Crystal	Space group	System	Functional	Mean atomic volume [A^3/atom]
Rb2CsKAg4S4	C2/m	+2% biaxial strain in the (100) plane	CHGNet 0.3.0 (machine-learned potential)	29